Simulation summary

* WMoN4 (space group P-6m2): DFT-r2SCAN shear modulus 229 GPa, modulus of elasticity in tension 567 GPa
* tin sulfide Sn<sub>2</sub>S (space group Imma): DFT-r2SCAN average volume per atom 34.8 Å³/atom